{"formula": "KHgInF6", "sg": "P-31c", "xc": "r2SCAN + spin-orbit coupling", "valence spin splitting [meV]": 0.00, "valence spin splitting coefficient α [eV Å]": 0.00, "conduction spin splitting [meV]": 0.00, "conduction spin splitting coefficient α [eV Å]": 0.00}